Calculated properties

Within DFT-r2SCAN, Sc4Ni7Si6 (Im-3m) is found to have a magnetic moment of 0.00 μB/atom.

Within DFT-HSE06, sodium lanthanum sulfide (P4/mmm) is found to have a magnetic moment of 0.00 μB/atom.

Within r²SCAN+rVV10, LaAcAg2Sb4 (Cm) is found to have a magnetic moment of 0.00 μB/atom.

TlNiPO4 (Pna21) was studied in r²SCAN+U, where its magnetic moment equals 0.00 μB/atom.

Cu2NiFeO4 (P2/m) was studied in DFT-r2SCAN (remark: the magnetic order is undecided), where its magnetic moment equals 0.00 μB/atom.

Within DFT-r2SCAN, ordered Rb0.6K0.4I (C2/m) is found to have a magnetic moment of 0.00 μB/atom.

NaGd2F7 (C2) was studied in DFT-PBE, where its magnetic moment equals 0.00 μB/atom.

Within r²SCAN+rVV10, LaCBr (C2/m) is found to have a magnetic moment of 0.00 μB/atom.

Within DFT-r2SCAN, Pb3Ga10GeO20 (C2/m) is found to have a magnetic moment of 0.00 μB/atom.

Within r²SCAN+rVV10, Ba2CdAs2 (Cmc21) is found to have a magnetic moment of 0.00 μB/atom.

LuGeCl7 (R-3) was studied in HSEsol, where its magnetic moment equals 0.00 μB/atom.

Within DFT-r2SCAN, CsGaO2 (Ima2) is found to have a magnetic moment of 0.00 μB/atom.

Within DFT-PBE, LuTa3B5 (Cmcm) is found to have a magnetic moment of 0.00 μB/atom.

Cs3EuAlTe4 (P1) was studied in DFT-PBE, where its magnetic moment equals 0.78 μB/atom.

Within DFT-r2SCAN, ZrNiGa (P63/mmc) is found to have a magnetic moment of 0.08 μB/atom.

Within r²SCAN+rVV10, Mn(NH3)O (P21/m) is found to have a magnetic moment of 0.00 μB/atom.

Na2PtCl6 (Fm-3m) was studied in r²SCAN+rVV10, where its magnetic moment equals 0.00 μB/atom.

tetragonal barium tetrafluorostannate was studied in optB86b-vdW, where its magnetic moment equals 0.00 μB/atom.

Within DFT-r2SCAN, Na3AgSe2 (R-3c) is found to have a magnetic moment of 0.00 μB/atom.

Within DFT-HSE06, 1:2 ordered perovskite barium zinc tantalate is found to have a magnetic moment of 0.00 μB/atom.

LaCu(CN2)S (Cmcm) was studied in HSEsol, where its magnetic moment equals 0.00 μB/atom.

Within DFT-PBE, Cs2MnAuCl6 (I4/mmm) is found to have a magnetic moment of 0.40 μB/atom.

Cs2RhS2 (Ibam) was studied in r²SCAN+rVV10, where its magnetic moment equals 0.00 μB/atom.

Within r²SCAN+rVV10, ordered Cs0.5Rb1.5Se (Pmc21) is found to have a magnetic moment of 0.00 μB/atom.